DFT results

Ga6P5As (P-4m2), -0.5% [100] uniaxial strain by GFN1-xTB (tight binding) → strain-induced change in total energy 0.174 meV atom⁻¹, uniaxial normal stress (compression negative) -0.494 GPa
Cs2PbSnI6 (Pmc21) by GGA-PBE → effective mass of electrons 0.50 mₑ
YVCo3B (P6/mmm) by GGA-PBE → unit cell dimension a 5.111 Å, c lattice constant 6.693 Å
W3Ti (P2/m), -0.75% [001] uniaxial strain by GGA-PBEsol → electronic density of states near the Fermi level (within about 0.2 eV) 0.835 states/eV per atom
GaIn3Te4, sheet, biaxial strain ε_∥ = +1.5% by GGA-PBE → effective mass of electrons 0.14 mₑ
K3TaO8 (I-42m), -0.75% biaxial strain in the (001) plane by r2SCAN+D3(BJ)-ATM → static dielectric constant κ 10
CoNi3Si4 (Pm), +4.5% biaxial strain in the (010) plane, other dimensions held by GFN1-xTB (tight binding) → strain-induced change in total energy 39.10 meV atom⁻¹, mean in-plane stress (negative in compression) 9.430 GPa
Al6Ca4O12S (I-43m) by r²SCAN (remark: doubtful: it includes the strain energy of another functional's geometry) → E_f -3.3 eV atom⁻¹